{"compound": "TlIn2TaCl8", "space_group": "No. 2", "method": "r²SCAN+rVV10", "exfoliation energy of the unrelaxed monolayer [meV/Å^2]": 14.2, "d_interlayer (bulk) [angstrom]": 4.48, "distance of closest approach between atoms of different layers [angstrom]": 3.33}
{"compound": "BiInSn2Te5", "space_group": "No. 36", "method": "r²SCAN+rVV10", "exfoliation energy of the unrelaxed monolayer [meV/Å^2]": 47.3, "d_interlayer (bulk) [angstrom]": 9.86, "distance of closest approach between atoms of different layers [angstrom]": 3.64}